* Ga3AlSbAs3 in Pmm2: AM05 (remark: doubtful: it includes the strain energy of another functional's geometry) enthalpy of formation -0.26 eV atom⁻¹
* CsYSnCl6 in P312, (0001) plane strained biaxially by -1.5%: r2SCAN+SOC theoretical Eg 4.13 eV